{"compound": "NaCaMnBr6", "space_group": "P312, no. 149", "method": "r2SCAN+U+rVV10", "theoretical whole band gap of the insulating spin [eV]": 3.80}